Computed values

At the GGA-PBEsol level, the band of the antisymmetric C-H stretch of CH2 bonded to two C (one mode per cell) at the reacting site before the step O-Ru(EtCp)* + N2H4 → O-Ru(NHNH2)* + EtCpH (earlier: Ru(EtCp)(dmpd) binds at O-H and loses dmpd as Hdmpd; dmpd = 2,4-dimethylpentadienyl) on (101) surface of α-cristobalite SiO₂ with 4.9 Q³ silanols/nm² (1.6 nm² cell) (remark: such values missed their lab check in r2SCAN+rVV10; another conformer than in r2SCAN+rVV10) shows a harmonic wavenumber of 2963 cm-1.
At the rev-vdW-DF2 level, the band of the free N-H stretch of hydrogen-bonded NH2 bonded to Si (the higher in wavenumber of 2 such; one mode per cell) at the reacting site after the step N-HfCl(NH2)2* + NH3 → N-Hf(NH2)3* + HCl (earlier: HfCl4 binds at N-H and loses Cl as HCl, then NH3 replaces the grafted group's Cl with NH2, releasing HCl (twice)) on β-Si3N4(0001) with 6.0 NH2 and 6.0 NH per nm² (1.5 nm² cell) (remark: such values missed their lab check in r2SCAN+rVV10; the product may have lower forms) shows a harmonic wavenumber of 3438 cm-1.
According to r2SCAN+rVV10, the band of the antisymmetric W-C stretch of C bonded to O and W (one mode per cell) at the reacting site after the step W(CO)6 → W(CO)5* + CO* on Ru(0001) with no preadsorbed species (1.0 nm² cell) (remark: such values missed their lab check in r2SCAN+rVV10; the product may have lower forms) has a harmonic wavenumber of 420 cm-1.
At the r²SCAN level, a N self-interstitial neighboring Si replacing Ga (Nᵢ–Si_Ga) in wurtzite gallium mononitride (space group P6₃mc, hexagonal) (charge +1, Cs symmetry, local vibrational mode: the highest of 11, mainly a stretch of N-N) shows a harmonic wavenumber of 1279 cm-1, a harmonic wavenumber after ¹⁴N → ¹⁵N isotopic substitution at the defect N atom of 1255 cm-1 and a harmonic LVM frequency (¹⁵N instead of ¹⁴N on one atom 1.35 Å away from the defect nitrogen) of 1261 cm-1.
At the r2SCAN+rVV10 level, the band of the antisymmetric Hf-O stretch of O bonded to three Hf and Si (one mode per cell) at the reacting site after the step O-H* + SiH3(NSi2H6) → O-SiH3* + disilazane on hydroxylated (1̄11) surface of monoclinic HfO₂ with 2.3 terminal OH/nm² and 2.3 bridging OH/nm² (1.3 nm² cell) (remark: such values missed their lab check in r2SCAN+rVV10; the product may have lower forms; less sure, as it couples to atoms that were held) shows a harmonic wavenumber of 489 cm-1 and a harmonic frequency ω of the deuterated analog (D for H) of 415 cm-1.
According to r²SCAN, Si replacing Ga neighboring Mg replacing Ga (Si_Ga–Mg_Ga) in zincblende gallium monoarsenide (space group F4̄3m, cubic) (charge 0, Cs symmetry, local vibrational mode: the 5th highest of 6, mainly a stretch of As-Mg) has a harmonic wavenumber of 333 cm-1 and an ω_harm (²⁶Mg substituted for ²⁴Mg at the defect Mg) of 324 cm-1.
At the GGA-PBEsol level, the band of the antisymmetric Si-O stretch of O bonded to C and Si (mixed with the O-C stretch of CH3 bonded to O; one mode per cell) at the reacting site after the step Si-H* + Si(nPr)(OMe)3 → Si-Si(nPr)(OMe)2* + MeOH on H–Si(100)(2×1) with one Si–H bond per dimer atom (1.2 nm² cell) (remark: the product may have lower forms) shows a harmonic wavenumber of 792 cm-1.
At the GGA-PBEsol level, the band of the torsion of CH3 bonded to three Mo (one mode per cell) at the reacting site after the step GaMe3 → GaMe2* + Me* on Mo(110) with no preadsorbed species (1.1 nm² cell) (remark: such values missed their lab check in r2SCAN+rVV10; the product may have lower forms) shows a harmonic wavenumber of 466 cm-1.
At the RPBE at r2SCAN's lattice level, P on the In site neighboring C replacing P (P_In–C_P) in ZB indium monophosphide (charge +1, C3v symmetry, local vibrational mode: the 3rd highest of 8 found about its light atoms) (remark: further local modes may be missing; may lie within the host's longitudinal optical band) shows a harmonic wavenumber for a supercell of 64 lattice sites with single-k-point sampling of 346 cm-1.
According to RPBE at r2SCAN's lattice, Na replacing Zn neighboring Al replacing Zn (Na_Zn–Al_Zn) in zincblende zinc monosulfide (space group F4̄3m, cubic) (charge 0, Cs symmetry, local vibrational mode: the 2nd highest of 5 found about its light atoms, mainly a stretch of S-Al) (remark: the defect has a further local mode, which wasn't calculated) has a harmonic wavenumber for a supercell of 64 lattice sites with single-k-point sampling of 436 cm-1.
At the GGA-PBEsol level, the band of the Ga-O stretch of OH bonded to Ga (the higher in wavenumber of 2 such; one mode per cell) at the reacting site before the step O-H* + O-AlMe2* → (O)2AlMe* + CH4 (earlier: AlMe3 monomer binds at O-H and loses Me as CH4) on amorphous InGaZnO₄ slab bearing 6.9 OH per square nanometer of surface (1.2 nm² cell) (remark: such values missed their lab check in r2SCAN+rVV10; one small patch, and a learned potential made the glass) shows a harmonic wavenumber of 655 cm-1.